Computed values

compound & space group & case & method & result \\
\hline
Ta5C4S2 & R-3m & - & Meep, on r2SCAN+D4 & wire-grid extinction ratio at 248 nm 41.3 dB; wire-grid transmittance at 248 nm 42 % \\
InTiNbO6 & P42nm & - & Meep, on r2SCAN with the gap of HSE06 & wire-grid extinction ratio at 248 nm 25.5 dB; wire-grid transmittance at 248 nm 42 % \\
SrLaBi$_3$Nb$_2$O$_{11}$Te & P2$_1$, No. 4 & gap: HSE06, wavelength: 248, period: 100, width: 30, height: 150 & Meep, on r2SCAN with the gap of HSE06 & wire-grid extinction ratio at 248 nm 48.7 dB; wire-grid transmittance at 248 nm 42 % \\
AuSiP & P6$_3$mc, No. 186 & - & Meep, on r2SCAN with the gap of HSE06 & wire-grid extinction ratio at 248 nm 38.7 dB; wire-grid transmittance at 248 nm 44 % \\
Hf$_4$AsN$_4$Br$_2$ & P6$_3$/mmc, No. 194 & - & Meep, on r2SCAN+D4 & wire-grid extinction ratio at 248 nm 44.9 dB \\
Bi$_2$Rh$_2$O$_7$ pyrochlore & - & - & Meep, on r2SCAN & wire-grid extinction ratio at 248 nm 43.8 dB; wire-grid transmittance at 248 nm 40 % \\
Mg2HfTiN4 & R-3m & - & Meep, on r2SCAN with the gap of HSE06 & wire-grid extinction ratio at 248 nm 36.4 dB; wire-grid transmittance at 248 nm 43 % \\
Hf3Ni3Bi3Sb & R3c & - & Meep, on r2SCAN+rVV10 with the gap of HSE06 & wire-grid extinction ratio at 248 nm 31.1 dB; wire-grid transmittance at 248 nm 51 % \\
LiZnTiVN$_4$ & I$\bar{4}$, No. 82 & - & Meep, on r2SCAN with the gap of HSE06 & wire-grid extinction ratio at 248 nm 49.5 dB; wire-grid transmittance at 248 nm 40 % \\
Ta3SiN4 & Pm-3m & - & Meep, on r2SCAN & wire-grid extinction ratio at 248 nm 17.3 dB; wire-grid transmittance at 248 nm 41 % \\
Ta$_3$C & Immm, No. 71 & - & Meep, on r2SCAN & wire-grid extinction ratio at 248 nm 34.1 dB; wire-grid transmittance at 248 nm 44 % \\
Sc5Ta2C4N3 & R-3m & - & Meep, on r2SCAN & wire-grid extinction ratio at 248 nm 48.9 dB; wire-grid transmittance at 248 nm 41 % \\
Li2YAg2Te4 & P-3m1 & - & Meep, on r2SCAN+D4 & wire-grid extinction ratio at 248 nm 42.3 dB; wire-grid transmittance at 248 nm 40 % \\
MnAl12 & Im-3 & - & Meep, on r2SCAN & wire-grid extinction ratio at 248 nm 23.4 dB; wire-grid transmittance at 248 nm 67 % \\
Zn2HfTiN4 & Cc & gap: HSE06, wavelength: 248, period: 100, width: 30, height: 150 & Meep, on PBEsol with the gap of HSE06 & wire-grid extinction ratio at 248 nm 44.6 dB; wire-grid transmittance at 248 nm 37 % \\
InGaO$_2$ & R$\bar{3}$m, No. 166 & - & Meep, on r2SCAN & wire-grid extinction ratio at 248 nm 11.6 dB; wire-grid transmittance at 248 nm 43 % \\
Ti$_3$ReO$_8$ & P2/m, No. 10 & gap: HSE06, wavelength: 248, period: 100, width: 30, height: 150 & Meep, on r2SCAN with the gap of HSE06 & wire-grid extinction ratio at 248 nm 42.5 dB; wire-grid transmittance at 248 nm 37 % \\
Ta$_3$Si$_2$N$_6$ & P6$_3$/mmc, No. 194 & - & Meep, on r2SCAN & wire-grid extinction ratio at 248 nm 36.1 dB; wire-grid transmittance at 248 nm 43 % \\
Co$_{17}$Al$_{15}$ & Fm$\bar{3}$m, No. 225 & gap: HSE06, wavelength: 248, period: 100, width: 30, height: 150 & Meep, on r2SCAN & wire-grid extinction ratio at 248 nm 52.9 dB; wire-grid transmittance at 248 nm 40 % \\
SrCa$_3$Te$_4$ & Pm$\bar{3}$m, No. 221 & - & Meep, on r2SCAN with the gap of HSE06 & wire-grid extinction ratio at 248 nm 45.7 dB; wire-grid transmittance at 248 nm 41 % \\
SrLa$_5$BiS$_7$ & P1, No. 1 & - & Meep, on r2SCAN with the gap of HSE06 & wire-grid extinction ratio at 248 nm 47.5 dB; wire-grid transmittance at 248 nm 41 % \\
TiTa$_4$N$_6$ & P6$_3$22, No. 182 & - & Meep, on r2SCAN & wire-grid extinction ratio at 248 nm 60.1 dB; wire-grid transmittance at 248 nm 41 % \\
Co$_3$RuN$_4$ & P$\bar{4}$3m, No. 215 & - & Meep, on r2SCAN & wire-grid extinction ratio at 248 nm 14.1 dB; wire-grid transmittance at 248 nm 38 % \\
Al$_3$Te$_5$ & P2$_1$, No. 4 & gap: own, wavelength: 248, period: 100, width: 30, height: 150 & Meep, on r2SCAN & wire-grid extinction ratio at 248 nm 35.9 dB; wire-grid transmittance at 248 nm 44 % \\